Computed values

- Re on Ta's site in amorphous Ta50N32O18, mean over sites: r²SCAN (remark: not checked against measurements; a learned potential made the glass; only 2 sites gave a value; sites were chosen for an easy hop of the host's atom) E_bind to an adjacent Ta vacancy (> 0 for attraction) -0.02 eV, excess activation energy of vacancy-mediated hopping over Ta's own (hop barrier difference less vacancy binding) 0.71 eV
- substitutional copper on an tantalum site in a-Ta4N, site-averaged: r²SCAN (remark: not checked against measurements; a learned potential made the glass; sites were chosen for an easy hop of the host's atom) E_bind to an adjacent Ta vacancy (> 0 for attraction) 0.01 eV, excess activation energy of vacancy-mediated hopping over Ta's own (hop barrier difference less vacancy binding) -0.21 eV